DFT results

At the LAK on r²SCAN geometries level, an In atom (neighbours O at 2.07, 2.10, 2.12, 2.25 and 2.29 Å; nearest metal Ga at 2.92 Å; 3.22 Å from the defect) at interstitial H (charge 0; as H on metal; nearest metals In at 2.3 Å, Ga at 3.1 Å, In at 3.1 Å, Zn at 3.2 Å and In at 3.2 Å) in low-density amorphous InGaZnO4 (5.24 g/cm³) (remark: a learned potential made the glass; the isotropic part lacks core polarization; this form is never the stable one in HSE06) shows an isotropic part of the ¹¹⁵In hyperfine tensor of -25.0 MHz, a ¹¹⁵In A-tensor principal value (smallest by absolute value) of -24.2 MHz, an A_mid(¹¹⁵In) (hyperfine principal value of intermediate magnitude) of -24.7 MHz and a principal value of A(¹¹⁵In) with the largest magnitude of -26.2 MHz.